DFT results

## vanadium silver oxide (V<sub>2</sub>AgO<sub>6</sub>) in P-1, (100)-oriented surface, 3.5 Å thick film
r²SCAN results
remark: doubtful
largest atomic spin magnetic moment: 0.457 μ_B